DFT results

Q: What does r2SCAN give for monoclinic Ba3Si4P6 (P2_1/m)?
A: The electronic permittivity by r2SCAN is 8.69.

Q: What does r2SCAN give for minium (lead(II,IV) oxide)?
A: The electronic permittivity by r2SCAN is 5.26.

Task: estimate the r2SCAN result for chalcopyrite silver aluminium sulfide.
Answer: electronic permittivity by r2SCAN 5.29

Q: What does r2SCAN give for PbSb2O6-type CaSb2O6 (P-31m)?
A: The electronic permittivity by r2SCAN is 3.37.

In experiments on SrLaAlO4 (tetragonal, I4/mmm), the electronic permittivity is 4.2 (along c, infrared reflectance).
Task: estimate the r2SCAN result for SrLaAlO4 (P212121).
Answer: electronic permittivity by r2SCAN 3.63

Task: estimate the r2SCAN result for monoclinic RbNaTe5 (Cm).
Answer: electronic permittivity by r2SCAN 10.03

Q: What does r2SCAN give for monoclinic samarium niobate?
A: The electronic permittivity by r2SCAN is 4.49.

Task: estimate the r2SCAN result for Sn4TeSe3 (Pm).
Answer: electronic permittivity by r2SCAN 16.70

Q: What does r2SCAN give for indium vanadate-I?
A: The electronic permittivity by r2SCAN is 3.85.

Task: estimate the r2SCAN result for triclinic W3TeO12 (P1).
Answer: electronic permittivity by r2SCAN 5.42

Q: What does r2SCAN give for tetragonal Cu2BeSnSe4 (I-4)?
A: The electronic permittivity by r2SCAN is 10.91.

Task: estimate the r2SCAN result for orthorhombic Ba2La2Se5 (Cmcm).
Answer: electronic permittivity by r2SCAN 5.54

Q: What does r2SCAN give for tetragonal RhTaO4 (I4_1md)?
A: The electronic permittivity by r2SCAN is 7.58.

Q: What does r2SCAN give for tetragonal CaAg2O4 (I4_1/a)?
A: The electronic permittivity by r2SCAN is 7.41.

Task: estimate the r2SCAN result for Ba2ZnWO6 (Fm-3m).
Answer: electronic permittivity by r2SCAN 4.57

Task: estimate the r2SCAN result for tetragonal ordered ZnSn0.5Si0.5P2 (I-4).
Answer: electronic permittivity by r2SCAN 9.99

Task: estimate the r2SCAN result for trigonal ordered ZnTe0.5Se0.5 (P3m1).
Answer: electronic permittivity by r2SCAN 7.07

Q: What does r2SCAN give for monoclinic YSbSe3 (P2_1/m)?
A: The electronic permittivity by r2SCAN is 8.58.

Q: What does r2SCAN give for In3AlN4 (Pmn21)?
A: The electronic permittivity by r2SCAN is 6.52.

Task: estimate the r2SCAN result for monoclinic Hg3O2Cl2 (P2_1/c).
Answer: electronic permittivity by r2SCAN 5.66

Task: estimate the r2SCAN result for orthorhombic Sr2GeSe4 (Ama2).
Answer: electronic permittivity by r2SCAN 5.53

Q: What does r2SCAN give for CaGe2O5 (P-1)?
A: The electronic permittivity by r2SCAN is 3.55.

Q: What does r2SCAN give for tetragonal NaBa4Al2B8O18Cl3 (P4_2nm)?
A: The electronic permittivity by r2SCAN is 2.76.

Task: estimate the r2SCAN result for orthorhombic LiAlTiO4 (Imma).
Answer: electronic permittivity by r2SCAN 3.93